| formula | space group | system | method | calculated widest gap near the Fermi level [eV] | calculated gap between filled and empty levels [eV] | lab value |
|---|---|---|---|---|---|---|
| lanthanum niobium oxide (La3NbO7) | Cmcm, orthorhombic | bismuth substitutional on niobium, substitution level 1/4 | DFT (r2SCAN) | 2.660 | 2.660 | undoped La3NbO7 (phase not stated): band gap 3.9 eV (powder) |
| Ga2GeO8Sc2 | C2/m, monoclinic | neutral interstitial scandium, 26-atom host supercell | DFT (PBEsol) | 1.638 | 0.000 | - |